DFT results

reaction MoOCl4(g) → Mo(s) + 2 Cl2(g) + 1/2 O2(g)
functional: r2SCAN+rVV10//rev-vdW-DF2
remark: this method missed its lab check, putting depositions too far uphill
reaction energy without zero-point or thermal corrections: 7.02 eV
reaction free energy ΔG(T = 200 °C, p$_{i}$ = 1 bar for each gas): 6.03 eV
reaction free energy ΔG(T = 300 °C, p$_{i}$ = 1 bar for each gas): 5.84 eV
reaction free energy ΔG(T = 400 °C, p$_{i}$ = 1 bar for each gas): 5.65 eV

Ag substituting for Al at the Σ3 (112)[1-10] symmetric tilt grain boundary in CsCl-type NiAl, one solute atom per 0.80 nm²
functional: DFT (PBEsol)
remark: not checked against measurements
effect of solute on work of separation, per solute atom, Rice-Wang (positive = cohesion-enhancing, negative = embrittling), ground-state solute site on either fracture surface: -0.33 eV

B4 Mg1 Os3 (Cmcm), r²SCAN meta-GGA geometry, axes labelled b, c, a from longest to shortest
functional: LAK + Boltzmann transport with a constant mean free path
remark: not checked against measurements
Δρ$_{⊥}$/ρ$_{0}$ (orbital, averaged over three axes, Bλ = 100 T·nm): 0.77 %
Δρ$_{⊥}$/ρ$_{0}$ (orbital, averaged over three axes, Bλ = 1000 T·nm): 36 %
orbital contribution to the longitudinal magnetoresistance at Bλ = 100 T nm, averaged over x, y and z: 0.26 %
orbital contribution to the longitudinal magnetoresistance at Bλ = 1000 T nm, averaged over x, y and z: 8.3 %

gallium(III) nitride (GaN), Fe–H complex ($\mathrm{Fe_{Ga}}$–$\mathrm{H_{i}}$), charge +1, spin 5/2, about C3v symmetry, nucleus: N with 4 Ga at 2.01 to 2.08 Å and 1 Fe at 2.21 Å, 2.21 Å from the atom with the most spin
functional: HSE06 hybrid DFT
p-orbital spin population in the atom's PAW sphere: 0.093 electrons

protonolysis reaction TiI4(g) + N2H4(g) → Ti(NH2NH)I3(g) + HI(g)
functional: transition-state theory with Eckart tunneling on CCSD(T)//ωB97X-D3(BJ)
remark: the same calculation in ωB97M-V missed its lab check on rates; overstated, as the saddle lies below the reactants; its basis overbinds saddles with such heavy atoms, so the barrier is probably too low
common logarithm of the high-pressure limiting rate coefficient in cm³ molecule⁻¹ s⁻¹ at 100 °C: -12.8
common logarithm of the high-pressure limiting rate coefficient in cm³ molecule⁻¹ s⁻¹ at 200 °C: -13.2
common logarithm of the high-pressure limiting rate coefficient in cm³ molecule⁻¹ s⁻¹ at 300 °C: -13.3
common logarithm of the high-pressure limiting rate coefficient in cm³ molecule⁻¹ s⁻¹ at 400 °C: -13.5

amorphous MoO$_{3}$, OH coverage 4.1 nm⁻² (native MoOx model), MoO2Cl2 adsorbed, surface cell area 1.46 nm²
functional: r2SCAN+rVV10
remark: not checked against measurements; one patch of a glass that a learned potential made
energy of molecular adsorption, with negative values meaning bound: -0.94 eV

cubic boron phosphide, Li interstitial, defect charge +1, concentration 1e20 cm⁻³, carrier-phonon scattering not included
functional: r2SCAN + T-matrix and Boltzmann transport
remark: this method missed its lab check on dopants that give free carriers
κ$_{L}$ (300 K, massless defect, IFC perturbation only): 376 W/m-K

surface reaction MoOCl$_{4}$_ad → MoOCl$_{3}$_ad + Cl_ad on Si-terminated MoSi$_{2}$(112) (tetragonal phase) in the presence of 12.1 coadsorbed O per nm², supercell area of 1.24 nm²
functional: r2SCAN+rVV10//rev-vdW-DF2
remark: this method puts whole depositions too far uphill; the surface itself rearranges; an adsorbed state may be short-lived; it may split as it lands; the layer has a lower arrangement that the search missed; may include a further rebuilding of the surface; the products may have a lower form, or attract
reaction energy relative to isolated adsorbed species, without coadsorbate interactions: 0.71 eV

β-silicon nitride, Al substitutional on Si, charge 0, spin 1/2, about Cs symmetry, nucleus: Si with 4 N at 1.72 to 1.77 Å, 1.77 Å from the atom with the most spin, mean of 2 alike
functional: r2SCAN on HSE06 geometries
remark: the isotropic part lacks core polarization
isotropic hyperfine constant a(²⁹Si): 22.9 MHz
b(²⁹Si) (A∥ = a + 2b): 0.21 MHz

amorphous In-Ga-Zn oxide (In:Ga:Zn = 2:1:2), Zn atom (bonded to 4 O at 1.92 to 2.08 Å), defect-free, quenched sample 2
functional: HSE06 on r2SCAN geometries
remark: such values missed their lab check; a learned potential made the glass
C_Q(⁶⁷Zn): -17.7 MHz

SiH4 adsorbed on Si(100)-(2×1), with one NH2 and one H on each dimer, and every NH2 on the same side of the row, coverage 0.85 per nm², intact
functional: RPBE-D3//r2SCAN+rVV10
remark: not checked against measurements
adsorption energy, defined as E(adsorbate/surface) − E(surface) − E(free adsorbate): -0.18 eV

HI(ad) → H(ad) + I(ad) on PtSi(011) (Si termination, b < a < c)
functional: rev-vdW-DF2
remark: this method missed its lab check; the saddle is mainly another motion than the bond's breaking; the top lies below the separated reactants or products
reaction barrier measured from the adsorbed reactant: -0.01 eV
transition-state energy relative to the gas-phase reactant: -0.29 eV

hydroxylated monoclinic ZrO$_{2}$ ($\bar{1}$11) surface with a bridging OH density of 4.5 nm⁻², reaction Hf(NO3)4 → Hf(NO3)3* + NO3*, surface cell area 1.33 nm²
functional: r2SCAN+rVV10
remark: this method missed its lab check on barriers; a higher saddle may lie on the way; includes a rearrangement of the surface; the adsorbed molecule has a nearly broken bond
activation barrier from the adsorbed state: 0.86 eV

clean Pt(111), C atom (in C8H10O2Ru; bonded to 3 C and Ru; one of 2 alike) of the adsorbed product of the step Ru(dmbd)(CO)3 → Ru(dmbd)(CO)2* + CO* (dmbd = 2,3-dimethylbutadiene), adsorbed at an areal density of 0.94/nm²
functional: PBEsol ΔSCF on r2SCAN+rVV10 geometries
remark: its lab check passed, but had no case like this; the program warned about the relaxation's electronic state; the product may have lower forms; a charge-transfer final state, so the main line may lie higher
E$_{B}$(C 1s) (E$_{F}$ = 0, calibrated to one experimental line): 284.66 eV

gas-phase oxidative addition Mo(CH2CHCH2)Cp(CO) + NH3 → MoH(CH2CHCH2)(NH2)Cp(CO)
functional: r2SCAN-D4//ωB97X-D3(BJ)
remark: the same calculation in ωB97M-V missed its lab check on activation energies
enthalpy of activation at 298 K (singlet pathway, from separated reactants): 8.9 kJ/mol

amorphous InGaZnO4 of low density (5.53 g/cm³), In atom (bonded to 5 O; 3.88 Å from the defect) at an O vacancy holding one H (charge +1; as H on metal; the missing O was bonded to 3 Ga and 1 Zn; nearest metals Ga at 2.1 Å, Zn at 2.2 Å, Ga at 2.4 Å, Ga at 2.5 Å and Ga at 3.1 Å)
functional: HSE06 on r2SCAN geometries
remark: such values missed their lab check, which had only other elements; a learned potential made the glass; the structure isn't a minimum in HSE06
nuclear quadrupole interaction constant C_Q(¹¹⁵In): 76 MHz